Compound & System & Functional & N↑ − N↓ in the atom's Voronoi cell [electrons] \\
\hline
Si & H-Fe pair ($\mathrm{H_{i}}$–$\mathrm{Fe_{i}}$), charge +2, spin 3/2, about Cs symmetry, nucleus: Si with 4 Si at 2.35 to 2.39 Å and 1 Fe at 2.81 Å, 2.81 Å from the atom with the most spin & PBEsol on HSE06 geometries & 0.004 \\
4H-SiC & Co interstitial, 4H polytype, charge +1, spin 1, about C3v symmetry, nucleus: Co with 6 C at 2.12 to 2.29 Å and 6 Si at 2.12 to 2.53 Å, part of the defect and with the most spin & PBEsol on HSE06 geometries & 1.433 \\